DFT results

- In2SSe2 [Cm]: r2SCAN meta-GGA (remark: doubtful) low-frequency dielectric constant 11.4
- MgSc2Se4 [R-3m]: r²SCAN+rVV10 hole eff. mass (directional harmonic avg.) 1.154 m_0
- Ga3AsBi2 [P3m1]: GGA-PBEsol average volume per atom 28.6 Å³ per atom
- YMoN3 [Ama2], +1.5% biaxial strain in the (010) plane: r2SCAN meta-GGA d_max from N to its first coordination shell 2.123 Å, ε_⊥ (normal to the (010) plane) -1.404 %